Task: estimate the rev-vdW-DF2 result for H2O2 adsorbed on TiN(111), with a full layer of O in the places of the next N (coverage 1.08 per nm², intact) (remark: an idealized termination; at best metastable, as a reacted form is lower in r2SCAN+rVV10).
Answer: shortest adsorbate–surface O–Ti distance 2.36 Å